| crystal | case | theory | remark | indium 3d core-level binding energy minus its mean value in the film without defects [eV] |
|---|---|---|---|---|
| amorphous indium gallium zinc oxide with an atomic ratio of In:Ga:Zn = 2:1:2 | In atom (with a share of the trapped electrons; neighbours O at 2.15, 2.18, 2.26, 2.28 and 2.41 Å; nearest metal In at 2.98 Å; 2.29 Å from the defect) at an O vacancy holding one H (charge -1; as H on metal; the missing O was bonded to 3 In and 1 Zn; nearest metals In at 1.8 Å, In at 2.2 Å, Zn at 2.2 Å, In at 2.3 Å and Zn at 3.7 Å) | HSE06 ΔSCF on r2SCAN geometries | not checked against measurements; a learned potential made the glass; it may ionize in a larger cell; metals trap two of the electrons, and in HSE06 such forms are almost never as stable as charge +1; without the cell's charged background, about 0.2 eV higher per unit of positive charge | -0.35 |
| amorphous indium gallium zinc oxide with an atomic ratio of In:Ga:Zn = 3:2:1 | In atom (with a share of the trapped electrons; neighbours O at 2.16, 2.22, 2.22 and 2.29 Å; nearest metal Zn at 3.01 Å; 1.89 Å from the defect) at an O vacancy (charge 0; the missing O was bonded to 3 In and 1 Zn; nearest metals In at 1.9 Å, Zn at 1.9 Å, In at 2.1 Å, In at 3.2 Å and Zn at 3.5 Å) | LAK ΔSCF on r2SCAN geometries | not checked against measurements; a learned potential made the glass; it may ionize in a larger cell | -0.59 |